DFT results

cubic CoGa(110)/tetragonal WSi<sub>2</sub>(110) by r2SCAN+rVV10 → W<sub>sep</sub> 3.64 J/m², shortest interatomic distance across the interface 2.26 Å, contact potential difference V<sub>CPD</sub> 0.70 eV
C2221 Y3TaO7(110) on P-3m1 CaMg2As2(0001) by r2SCAN+rVV10 → W<sub>sep</sub> 1.14 J/m², shortest interatomic distance across the interface 2.00 Å, interface dipole potential -0.38 eV
Zr2Ga on 4H-SiC(0001) by r2SCAN → interfacial energy σ 0.97 J/m²
Cu3Au-type NbIr<sub>3</sub>(110)/trigonal SrMg<sub>2</sub>As<sub>2</sub>(0001) by r2SCAN+rVV10 → shortest interatomic distance across the interface 2.48 Å, interface dipole potential 1.51 eV
LaC<sub>2</sub>/Ge(111) metal-semiconductor junction by r2SCAN with HSE06 band edges (remark: this method failed its lab check) → electron injection barrier 0.38 eV, hole injection barrier 0.28 eV
ZrCu5 on SiGe(110) by r2SCAN with HSE06 band edges (remark: this method failed its lab check) → electron injection barrier 0.66 eV, hole injection barrier 0.37 eV
ScAs/BeTe(001) metal-semiconductor junction by r2SCAN → interfacial energy σ 0.51 J/m²
α-Ge<sub>3</sub>N<sub>4</sub>(10-10)/monoclinic BiSe<sub>2</sub>(100) by r2SCAN+rVV10 → W<sub>sep</sub> 1.21 J/m², shortest interatomic distance across the interface 2.18 Å, interface dipole potential -0.26 eV